We ran GGA-PBEsol on Ti3Ta2NbMn3Ru3 (Cmm2) and found that its lowest zone-center optical phonon frequency (negative if imaginary) is 116.4 cm⁻¹.

When Al4ZrTiO10 (Amm2) is calculated with HSE06, the lowest zone-center optical phonon frequency (negative if imaginary) is 74.56 cm⁻¹.